Calculated properties

cubic Ba4O3 [P-43m, #215], (111)-plane biaxial strain: +3.6%, cell clamped out of plane; HSE06 hybrid DFT; calculated bandgap energy: 0.35 eV
rhombohedral HS2Ta [R3m, #160]; optB88-vdW; calculated bandgap energy: 2.00 eV
hexagonal NiSiY [P-6m2, #187]; r2SCAN meta-GGA (remark: doubtful: it relaxed to a cell whose proportions differ from the given one's by over 8%); calculated bandgap energy: 0.00 eV
enargite-type Cu3PS4, biaxial ε∥ = -1.6%, (001) plane; GGA-PBEsol; calculated bandgap energy: 1.04 eV